First-principles data

When a sheet of CrPSe4 (biaxial in-plane strain ε = +6%) is calculated with GGA-PBEsol, the electron affinity (EA) is 5.3 eV.

When a sheet of P (+1.6% uniaxial strain along a shortest lattice vector) is calculated with r²SCAN, the electron affinity (EA) is 4.1 eV.

When a sheet of diantimony trisulfide (Sb2S3) (cell parameters taken from Sb2Se3) is calculated with DFT-LDA, the electron affinity (EA) is 4.9 eV.

When a sheet of CuGaBr4 (biaxial in-plane strain ε = +4%) is calculated with optB88-vdW, the electron affinity (EA) is 5.3 eV.